{"formula": "GaN", "case": "Ga-site Mn complexed with Ga-site Cd (Mn_{Ga}–Cd_{Ga}), charge -1, spin 2, about Cs symmetry, nucleus: Ga with 4 N at 1.92 to 1.96 Å, 3.2 Å from the atom with the most spin, mean of 2 alike", "xc": "HSE06", "⁶⁹Ga nuclear quadrupole coupling eQV_zz/h [MHz]": -4.82, "asymmetry parameter of the electric-field-gradient (EFG) tensor": 0.40, "Voronoi spin population of the atom [electrons]": 0.011, "s-orbital spin population in the atom's PAW sphere [electrons]": 0.003, "spin-up minus spin-down p occupation in the atom's PAW sphere [electrons]": 0.005, "atomic d spin population ρd (PAW sphere) [electrons]": 0.003}